Compound, Symmetry, Method, Cell volume per atom [A^3/atom]
Cs₂ZnCoO₄, #36, DFT (r2SCAN), 19.3
Lu₂O₂IF, #63, HSEsol, 20.1
NbSeIBr₂, #13, DFT (r2SCAN), 32.8
Ag₃MnO₄, #218, r2SCAN+U, 13.9
LiVN2, R-3m, r2SCAN+rVV10, 8.7
CaC₃, #71, DFT (r2SCAN), 12.2
Cs2Au2Hg, P-4m2, DFT (PBE), 43.1
Cs₂PtAu₂(CN)₆, #12, DFT (r2SCAN), 23.6